InOsO4 (P21/c, no. 14) | r²SCAN | mean distance from In to its 6 nearest neighbours: 2.165 Å